Calculations on CsCl-type PrCd(110)/hexagonal AlN(11-20) with r2SCAN+rVV10 (remark: this method failed a lab check: work of separation) yield an interfacial work of separation of 1.61 J/m2.
Calculations on I4/mmm MoSi2(101) on F-43m BeSe(110) with r2SCAN+rVV10 (remark: this method failed a lab check: work of separation) yield an interfacial work of separation of 0.854 J/m2.